First-principles data

formula  space group  system  theory  remark  result
incoming O atom adsorbed on Ir(211) with 5.5 O per nm² already on the surface  -  1.82 nm² cell  optB88-vdW//rev-vdW-DF2  the same calculation in rev-vdW-DF2 missed its lab check on clean surfaces; the search may have missed a lower arrangement of the layer  reaction energy of formation from gaseous H₂O and gaseous H₂ 0.79 eV
wurtzite aluminum nitride  P6₃mc, no. 186  Li-Ga pair (Li_Al–Ga_Al), charge -1, spin 1/2, about Cs symmetry, nucleus: N with 3 Al at 1.82 to 1.85 Å and 1 Li at 1.95 Å, 3.31 Å from the atom with the most spin, mean of 2 alike  DD-PBE0 on HSE06 geometries  the sign means little, as η is near 1  ¹⁴N quadrupole coupling constant e²qQ/h -0.57 MHz
bare NiO(100)  -  etch step *OH + *OH → *O + H2O(g) (H2O forming from OH and a neighbouring OH; once the site has reacted with 2 HBr), 1.38 nm² cell  r2SCAN+rVV10  not checked against measurements; no Hubbard U; the initial surface may have a lower form  activation barrier 1.62 eV; E_TS − E_products(ads) 0.35 eV
solid Re(C₇H₁₅O₂)O₃ (C₇H₁₅O₂ has SMILES COC(C)(C)C(C)(C)[O-])  -  molecular crystal, space group Pbca, 8 formula units per primitive cell  rev-vdW-DF2  this method missed its lab check on differences between like compounds; this functional's sublimation energies depend on the pseudopotentials  static-lattice sublimation energy 111.5 kJ/mol; sublimation enthalpy at 298 K, estimated as the static lattice energy magnitude minus 2RT 106.6 kJ/mol; E(unrelaxed isolated molecule) − E(crystal per molecule) 116.8 kJ/mol; energy change on relaxing an isolated molecule from its crystal geometry -5.3 kJ/mol
non-crystalline In–Ga–Zn oxide with [In]:[Ga]:[Zn] = 5:1:3  -  O atom (bonded to 2 In and 1 Ga; 3.07 Å from the defect) at an O vacancy (charge 0; the missing O was bonded to 4 In; nearest metals In at 1.8 Å, In at 1.9 Å, In at 1.9 Å, In at 3.6 Å and In at 3.7 Å)  LAK on r2SCAN geometries  such values missed their lab check; a learned potential made the glass  C_Q(¹⁷O) 4.45 MHz
uncharged aqueous species [Ta(C₆H₁₀NO₄)(OH)₂(H₂O)]  -  distorted pentagonal bipyramidal, singlet, ligand bound by 2 alcohol O, 1 amine N and 1 carboxyl O; ligand, in any protonation state: bicinate  ωB97M-V/SMD//B3LYP-D4 with no outer waters  -  lowest Wiberg bond order from Ta to the ligand's alcohol O 0.82; highest Wiberg bond order from Ta to the ligand's alcohol O 0.85; Wiberg bond order of the Ta–O(carboxyl) bond 0.44; WBI of the Ta–N bond to the ligand's amino group 0.35; smallest Ta–O(hydroxide) Wiberg bond index (WBI) 0.82; greatest Wiberg bond index from Ta to a hydroxido ligand 0.83
initially bare (100) surface of ZrN after N→O exchange of 4.8 per nm²  -  removal of one surface atom as Zr(g), 0.84 nm² cell  RPBE//r2SCAN+rVV10  not checked against measurements; an upper bound  energy cost of removal at the easiest site found, with any ligands abstracted from the surface 6.60 eV
F-43m InSb host with selenium incorporated at 1.56% of the antimony lattice positions (2.3×10²⁰ cm⁻³)  -  periodic array of neutral dopants, at the undoped r2SCAN+rVV10 lattice  r²SCAN  the same calculation in HSE06 missed its lab check  relative SOC correction to m_opt for the undoped host with rigid bands at the same electron concentration n 0.0 %
interstitial H in amorphous In-Ga-Zn-O with an In:Ga:Zn atomic ratio of 2:1:3  -  -  r2SCAN + transition-state theory  a learned potential made the glass; the activation energy is too high, to judge by measurements  standard deviation over samples of the activation energy of the defect's diffusivity at charge +1, 100 to 400 °C 0.14 eV
silver  Fm3̄m, no. 225  P replacing Ag at the coherent twin interface with (111) twin plane  r2SCAN (VASP)  this method missed its lab check  change in fault energy per 1% of sites, estimated for a dilute random solid solution -1.4 mJ/m²
N dopant on the O site at the 180° (010) domain wall in orthorhombic Pca2_1 Hf₀.₅Zr₀.₅O₂  -  with the tetragonal pattern kept and the polar layers in register, cations ordered in planes that alternate along c, at -1% biaxial strain across the polar axis, charge -1, defect at (0.25, 0.75, 0.25) of the non-polar parent's cell, 3-fold O site, one defect per 53 Å² of wall, wall moving with oxygen staying in its cation tetrahedron  LDA on r2SCAN+rVV10 geometries  not checked against measurements; may be far too low, as this method favours a form midway through the step  DW migration barrier, defect-free, same wall area 0.025 eV
product complex of the gas-phase reaction Mo((CH3)3CN)2(N(CH3)2)2 + SiH3OH → Mo((CH3)3CN)2(N(CH3)2)(OSiH3) + HN(CH3)2  -  singlet; second reactant: a molecular model of a lone silanol, in its smallest model; surface modeled: silica  ωB97M-V//ωB97X-D3(BJ)  not checked against measurements  relative enthalpy at 298 K (vs. separated reactants) -85.8 kJ/mol
α-Al2O3  R-3c  interstitial Ta, charge -1, spin 1, about C1 symmetry, nucleus: Al with 3 O at 1.78 to 1.90 Å, 2.61 Å from the atom with the most spin  HSE06  this charge is never the stable one; the ground state is unsure; the isotropic part lacks core polarization  smallest-magnitude principal value of the ²⁷Al hyperfine tensor 37.3 MHz; aluminum-27 A-tensor principal value ranked second by magnitude 41.3 MHz; largest-magnitude principal value of the ²⁷Al hyperfine tensor 58.8 MHz
hexagonal lanthana  -  Sr-N pair (Sr_La–N_O), charge +3, at a 4-fold site of O, C1 but nearly Cs symmetry, atom: the defect's N, with 2 O, 1 Sr and 3 La as neighbours  r²SCAN  -  Einstein frequency along the stiffest axis (all other atoms fixed) 863 1/cm; second-highest vibrational wavenumber from the single-atom partial Hessian (all other atoms frozen) 713 1/cm; Einstein-oscillator wavenumber ν̃_E for one atom vibrating along its axis of smallest force constant in an otherwise rigid lattice 233 1/cm
heavily Sn-doped InAlP₂ (P-4m2) with 6.25% substitution on the Al sublattice (6.8×10²⁰ cm⁻³)  -  ordered alloy, periodic array of neutral dopants, at the undoped r2SCAN lattice, no spin-orbit coupling  LAK on r2SCAN geometries  not checked against measurements  energy of the conduction valley at 0.21 of the way from Γ to Z relative to the band edge in the undoped host 0.137 eV; doping-induced change in the energy of the conduction valley at 0.21 of the way along Γ→Z relative to the CBM -0.040 eV; R-valley energy referenced to the CBM in the undoped host 0.323 eV; change on doping in the energy of the conduction valley at R relative to the band edge 0.019 eV
t-PbZr₀.₅Ti₀.₅O₃(001) (space group P4mm) between Ir-terminated IrAl(001) electrodes in short circuit  -  16 cation planes thick, ending in (Zr,Ti)O2 below and PbO above, ordered alloy, CsCl-type IrAl strained to fit the film, abrupt single-domain model  LDA on r2SCAN+rVV10 geometries  not checked against measurements; the electrode is strained by up to 5.7%; an energy is sensitive to the k-mesh  excess energy of the P↑ state over the P↓ state -0.19 J/m²
second intermediate in the aqueous cleavage of the Si-H bond of SiH(OH)2-H by F⁻  -  3 further explicit waters, etchant at 1 mol/L, associative path; at this point: with the bond broken and a new group on the center  ωB97M-V/SMD//B3LYP-D4  -  central Si atomic charge (IAO) 1.70 e; net atomic charge of the leaving H from IAO population analysis -0.50 e; Si-F WBO (newly formed bond) 0.58
α-quartz SiO2  P3221  As on Si's site next to Ga on Si's site, charge -1, spin 1/2, about C1 symmetry, nucleus: O with 2 Si at 1.60 to 1.61 Å, 4.21 Å from the atom with the most spin  DD-PBE0 on HSE06 geometries  this charge is never the stable one  isotropic hyperfine parameter a for ¹⁷O -5.95 MHz; ¹⁷O anisotropic hfi parameter (A∥ − a)/2 -1.76 MHz; eQV_zz/h at the ¹⁷O nucleus -4.97 MHz; spin density integrated over the atom's Voronoi cell 0.009 electrons
reaction HF* → F* + H* on Si-terminated TaSi₂(101̄2) precovered with 19.6 F per nm²  -  1.53 nm² cell  r2SCAN+rVV10//rev-vdW-DF2  the same calculation in rev-vdW-DF2 missed its lab check on clean surfaces' barriers; the layer has a lower arrangement that the search missed; the surface itself rearranges; counts from the reactant's rearranged layer; the top may be too high, as its layer is in a higher form than the reactant's; may include a further rebuilding of the surface; a lower path, on which other bonds change too, may exist; it binds differently on the clean surface  TS energy shift, covered minus clean surface, gas-referenced 1.81 eV
palladium silicide  P6̄2m, no. 189  Cu on the Si site, the lowest of the inequivalent sites, rich limits set by the pure elements or spontaneous vacancies, ignoring other compounds  RPBE on r2SCAN geometries  not checked against measurements  Cu impurity formation energy in the Pd-rich limit, referenced to bulk Cu -0.55 eV; Cu impurity formation energy in the Si-rich limit, referenced to bulk Cu 1.43 eV
indium gallium zinc oxide  R3m, no. 160  Au on the Zn site, ordered model, charge +1, no free-carrier scattering, 1e20 defects/cm³  PBEsol (partly with r2SCAN force constants) + T-matrix and Boltzmann transport  the same calculation in r2SCAN missed its lab check on dopants that give free carriers; the defect's scattering is probably a little low; the real, disordered material conducts heat much less well  average phonon-defect scattering rate at 1.5 THz 7.8 ns⁻¹
zinc-blende indium phosphide  -  Sb on the In site, net spin 1 μB at charge +1 and 0 μB at charge 0  HSE06  -  trap level E_t − E_v (+/0) 1.16 eV; trap depth E_c − E_t (+/0) 0.19 eV
gold  Fm3̄m, no. 225  vacancy-mediated migration of Sc, on Au's site, paired with a vacancy of Au  RPBE on r2SCAN geometries  the same calculation in r2SCAN missed its lab check on differences between solutes  intrinsic diffusion activation energy (equilibrium vacancies) 1.13 eV; Q at fixed vacancy concentration 0.85 eV
elementary step WCl₆* → WCl₅* + Cl* on Si-terminated WSi₂(112) (tetragonal phase) at an initial Cl* coverage of 6.4 nm⁻²  -  1.24 nm² cell  optB88-vdW//rev-vdW-DF2  the same calculation in rev-vdW-DF2 missed its lab check on clean surfaces' barriers; the layer has a lower arrangement that the search missed; the barrier may be too high, as the path starts above the reactants' lowest state; the surface itself rearranges; the layer rearranges into a higher form than its reference, and a lower one may exist; may include a further rebuilding of the surface; any barrier to entering the layer is left out  E_TS relative to the gas-phase reactant -0.52 eV